Simulation summary

Task: estimate the RPBE//r²SCAN+rVV10 result for the reaction Ge2H6(g) + H* → GeH3* + GeH4(g) (exchange with a surface group; the molecule's Ge atom gives one of its own H atoms to the leaving group, and takes the surface's) at a surface Si atom on Si(001)-2x1:H containing one C atom in the subsurface position right below the reaction site (2.36 nm² cell) (remark: not checked against measurements).
Answer: adsorption energy before reaction (negative if bound) 0.37 eV, net reaction energy including product desorption, from separated reactants to separated products 0.17 eV, ΔE_rxn from the separated reactants to the adsorbed products, prior to desorption 0.30 eV and energy needed to release the adsorbed product into the gas phase -0.13 eV

Task: estimate the HSE06-D3(BJ)//r²SCAN+rVV10 result for the etch step (*O)3Si(OCH3) + H2O(g) → (*O)3Si(OH) + CH3OH(g) (H2O replacing OCH3) on α-cristobalite SiO2(101) at a single-silanol coverage of 4.9 groups/nm² (1.63 nm² cell) (remark: not checked against measurements).
Answer: reactant adsorption energy (negative if bound) -0.69 eV, reaction energy ΔEr (free reactants → free products) 0.12 eV, reaction energy ΔE at the most favourable site found (isolated reactants to isolated products) 0.05 eV, ΔE (separated reactants → adsorbed products) -0.54 eV and energy required to desorb the volatile reaction product 0.66 eV

Q: What does HSE06-D3(BJ)//r²SCAN+rVV10 give for the reaction BH3(g) → BH2* + H* (dissociative adsorption) at the two atoms of one dimer (bare Si and bare Si) on clean Si(001)-2×1 at an in-plane strain of −1.5% (2.29 nm² cell) (remark: not checked against measurements)?
A: The adsorption energy before reaction (negative if bound) is -2.10 eV and the overall reaction energy, from the separated reactants to the product is -2.05 eV.

Q: What does HSE06-D3(BJ)//r²SCAN+rVV10 give for the etch step F2(g) → F (on a further Ge) + F (on the site's own Ge), with none of the surface's bonds parted (the first reaction of F2 near the Ge-Si dimer bond of (*Ge)2(*SiF)GeF) on Si0.5Ge0.5(100)-2×1 capped with one F per dimer atom (1.22 nm² cell) (remark: not checked against measurements; one random arrangement of the alloy)?
A: The adsorption energy before reaction (negative if bound) is 0.00 eV.

Q: What does HSE06-D3(BJ)//r²SCAN+rVV10 give for the etch step CF4(g) → CF3 (on 1 O and 1 Ti) + F (on 1 Ti) (CF4 breaking its C-F bond) on (110)-oriented rutile TiO2 with a bare surface (1.15 nm² cell) (remark: not checked against measurements; sensitive to the slab's thickness)?
A: The adsorption energy before reaction (negative if bound) is -0.30 eV and the reaction energy ΔEr from the isolated reactants to the product is -1.61 eV.

Q: What does ωB97M-V//r²SCAN+rVV10 give for the reaction O-H* + SiMe3(NMe2) → O-SiMe3* + HNMe2 (first ligand exchange) on hydroxylated (001) surface of monoclinic ZrO2, bearing 7.5 bridging OH groups per square nanometre (1.07 nm² cell) (remark: not checked against measurements)?
A: The adsorption energy before reaction (negative if bound) is -0.94 eV, the net reaction energy including product desorption, from separated reactants to separated products is -1.10 eV, the ΔE_rxn from the separated reactants to the adsorbed products, prior to desorption is -1.54 eV and the energy needed to release the adsorbed product into the gas phase is 0.44 eV.

Task: estimate the r²SCAN+rVV10 result for the etch step (*N)2(*NH)SiF + HF(g) → (*N)2SiF2···*NH2 (HF adding across the Si-N back bond (to *NH); biaxially strained by -4%) on β-Si3N4(0001) with NH2 and NH coverages of 6.0 and 6.0 nm⁻² (1.38 nm² cell) (remark: not checked against measurements).
Answer: reactant adsorption energy (negative if bound) -0.52 eV and energy of the product state with respect to the non-interacting reactants 0.22 eV

Task: estimate the ωB97M-V//r²SCAN+rVV10 with a CCSD(T) cluster correction result for the reaction Si3H8(g) + H* → Si2H5* + SiH4(g) (exchange with a surface group; the molecule's Si atom gives one of its own H atoms to the leaving group, and takes the surface's) at a surface Ge atom on hydrogen-passivated germanium (110) surface (1.36 nm² cell) (remark: not checked against measurements).
Answer: adsorption energy before reaction (negative if bound) -0.44 eV, net reaction energy including product desorption, from separated reactants to separated products -0.55 eV, ΔE_rxn from the separated reactants to the adsorbed products, prior to desorption -0.78 eV and energy needed to release the adsorbed product into the gas phase 0.23 eV